## Cu3GeCl2F6 [No. 12]
HSE06 hybrid DFT results
calculated gap of one spin: 3.48 eV

## Ca2Au3Bi [P6/mmm]
r2SCAN meta-GGA results
calculated band gap with spin-orbit coupling: 0.00 eV

## C20H14CuO10 [No. 2]
r²SCAN+rVV10 results
energy above hull: 193 meV/atom
cohesive energy: 5.32 eV/atom
density: 1.94 g/cm³

## C2H12B2N2 [No. 14]
r²SCAN+rVV10 results
distance to the next valence band: 0.00 eV